First-principles data

Crystal, Space group, experimental value, Functional, Result
realgar (As4S4), P2_1/c, "density = 3.5 g/cm³ (α, 298 K)", r2SCAN+rVV10, density 3.55 g/cm³; energy above competing phases -11 meV/atom; cohesive energy 3.23 eV/atom
monoclinic NbO4V, C2/m, -, r2SCAN+U, density 4.49 g/cm³; energy above competing phases -39 meV/atom